When a 3R-copper indium oxide(01-12) slab is calculated with r²SCAN+rVV10, the IP is 4.9 eV.